DFT results

Fe2InSc6 (Immm, No. 71) by DFT-r2SCAN => D_calc 4.36 g/cc, energy relative to competing phases 56 meV per atom, energy of cohesion 4.16 eV atom⁻¹, density of states at the Fermi level 0.82 per eV per atom
SnTi5 (Cmcm, No. 63) by DFT-r2SCAN => D_calc 5.53 g/cc, energy relative to competing phases 25 meV per atom, energy of cohesion 4.65 eV atom⁻¹, density of states at the Fermi level 0.78 per eV per atom